| crystal | space group | case | theory | computed minimum direct band gap [eV] | lab value |
|---|---|---|---|---|---|
| LaLuO3 | P21/m | (010) surface, 5.6 Å film | r2SCAN meta-GGA | 2.990 | bulk LaLuO3 (perovskite, Pnma): optical gap = 5.6 eV |
| BeCdSSe(11-20) | R3m, rhombohedral | d_slab = 7.7 Å | PBE0@PBE | 3.972 | - |